| Compound | Symmetry | System | Method | Result | experiment |
|---|---|---|---|---|---|
| ordered In0.25Al0.75Sb(11-20) surface | No. 160 | 4.4 Å thick film | PET-OMAD-S+D3(BJ) (machine-learned potential) | surface energy 0.71 J/m² | - |
| ordered AlP0.8Sb0.2(100) surface | No. 82 | 8.8 Å thick film | hybrid DFT (HSE06) | surface energy 1.60 J/m² | - |
| MgZn4O5 | Immm | Al substituting for Zn (site 1 of 2), 1 in 20 | hybrid DFT (HSE06) | calculated largest spacing between adjacent energy levels near the Fermi level 2.890 eV; calculated energy of the lowest unoccupied state relative to the highest occupied state 0.000 eV | Zn0.8Mg0.2O (alloy, wurtzite, P63mc): optical gap 3.75 eV (film, 300 K, nominal composition, Mg fraction 0.1725 by EDX, Tauc plot of absorption) |
| Al6NbTi5 | No. 71 | - | DFT-PBEsol | mean atomic volume 15.9 Å³ per atom | - |